Simulation summary

Hf₄Si₂AsPTe₄ [#121] by rev-vdW-DF2 (remark: doubtful: it includes the strain energy of another functional's geometry) => enthalpy of formation -0.78 eV atom⁻¹
In₄PAsSb₂ [#121] by PBEsol+D3(BJ) (remark: doubtful: it includes the strain energy of another functional's geometry) => enthalpy of formation -0.02 eV atom⁻¹
CaHAs [#62] by PBEsol => enthalpy of formation -0.70 eV atom⁻¹
RbH2I [Pmmn] by PBEsol+D3(BJ) (remark: doubtful: it includes the strain energy of another functional's geometry) => enthalpy of formation -0.89 eV atom⁻¹
MoW3C4 [Cm] by PBEsol => enthalpy of formation 0.29 eV atom⁻¹
IrPdO₄ [#65] by r2SCAN => enthalpy of formation -0.71 eV atom⁻¹
ReSSe [#216] by r2SCAN => enthalpy of formation -0.58 eV atom⁻¹
lead zirconate (PbZrO₃) [#148] by PBEsol => enthalpy of formation -2.49 eV atom⁻¹
Ru₃Cu₂Ag [#156] by r2SCAN => enthalpy of formation 0.27 eV atom⁻¹
BaCu₄Sb₂ [#65] by MS-PBEl => enthalpy of formation -0.26 eV atom⁻¹
Ta₂WMo₂C₅ [#156] by PBEsol => enthalpy of formation -0.24 eV atom⁻¹
SrCaLa₄C₂Sn₂ [#139] by PET-OMAD-S (machine-learned potential) => enthalpy of formation -0.42 eV atom⁻¹
PtNiAl₂ [#119] by RPA@r2SCAN => enthalpy of formation -0.76 eV atom⁻¹
LaPt3Al2 [P6/mmm] by rMS-RPBEl => enthalpy of formation -1.17 eV atom⁻¹
LaGdGa2Al6 [Amm2] by PET-OMat-S (machine-learned potential) => enthalpy of formation -0.39 eV atom⁻¹
InB₃P₂Sb₂ [#5] by SG4 => enthalpy of formation 0.22 eV atom⁻¹
KB₂NbO₆ [#148] by r2SCAN+D3(BJ) (remark: doubtful: it includes the strain energy of another functional's geometry) => enthalpy of formation -2.70 eV atom⁻¹
Cu₃TaS₂Te₂ [#35] by PET-OMat-S (machine-learned potential) => enthalpy of formation -0.45 eV atom⁻¹
Hf4AsPTe4 [C2/m] by BEEF-vdW => enthalpy of formation -0.93 eV atom⁻¹
HfZr5Ga3O3 [Cm] by PBEsol => enthalpy of formation -1.50 eV atom⁻¹
La₄Al₄SeS [#12] by rev-vdW-DF2 (remark: doubtful: it includes the strain energy of another functional's geometry) => enthalpy of formation -1.16 eV atom⁻¹
NiCd [Pnma] by rev-vdW-DF2 (remark: doubtful: it includes the strain energy of another functional's geometry) => enthalpy of formation 0.08 eV atom⁻¹
KLiS [P-6m2] by WC => enthalpy of formation -1.28 eV atom⁻¹
Mo₃Cu [#71] by SG4 => enthalpy of formation 0.27 eV atom⁻¹
Ge2SiC [P3m1] by PET-MAD-S 1.6 (machine-learned potential) => enthalpy of formation 0.42 eV atom⁻¹
AgSn₂ [#225] by OFR2 => enthalpy of formation 0.08 eV atom⁻¹
Li2TiF6 [Fm-3m] by LDA => enthalpy of formation -3.15 eV atom⁻¹
Cs4CuBr3 [Cmmm] by vdW-DF2 => enthalpy of formation -1.58 eV atom⁻¹
Cd₃Ga₂ [#164] by PBEsol => enthalpy of formation 0.12 eV atom⁻¹
ordered CdSe₀.₅Te₀.₅ [#123] by PBEsol => enthalpy of formation -0.34 eV atom⁻¹
NaMg3ZnPAs2 [Pmm2] by vdW-DF3-opt1 => enthalpy of formation -0.51 eV atom⁻¹
CuAlO2 [R-3m] by LAK => enthalpy of formation -2.10 eV atom⁻¹